Simulation summary

- monoclinic zirconium(IV) oxide (space group P2₁/c), O-site N (N_{O}), charge 0, spin 1/2, on the O site with 3 Zr at a mean 2.09 Å, about C1 symmetry, nucleus: Zr with 6 O at 2.07 to 2.28 Å and 1 N at 2.12 Å, 2.12 Å from the atom with the most spin: PBEsol on HSE06 geometries (remark: this charge is never the stable one) CQ(⁹¹Zr) -21.8 MHz, spin density integrated over the atom's Voronoi cell 0.006 electrons
- monoclinic ordered Hf₀.₅Zr₀.₅O₂ (space group Pc), Hf-site Ti (Ti_{Hf}), polar orthorhombic phase, Hf and Zr in alternate (001) planes, charge +1, spin 1/2, about C1 symmetry, nucleus: Zr with 7 O at 2.03 to 2.29 Å, 2.29 Å from the atom with the most spin: HSE06 (remark: not checked against measurements; a lower, rearranged state exists) CQ(⁹¹Zr) -38.3 MHz, EFG asymmetry (Vxx − Vyy)/Vzz 0.45